DFT results

According to HISS, ordered Ca2Pb3As3O12Br0.5Cl0.5 in No. 147 has a mixing energy relative to Ca2Pb3As3O12Cl and Ca2Pb3As3O12Br in the P63/m structure of -0.178 meV atom⁻¹.